DFT results

When Tc on Ti's site in rutile TiO2 (P42/mnm) (charge -1, spin 1, about D2h symmetry, nucleus: Ti with 6 O at 1.92 to 1.98 Å, 3.6 Å from the atom with the most spin, mean of 4 alike) is calculated with HSE (remark: hardly checked against measurements for such a metal; much of the isotropic part may be the PAW potential's error; the orbital term is left out, and may be large), the ⁴⁷Ti Fermi contact term a$_{iso}$ is 0.34 MHz.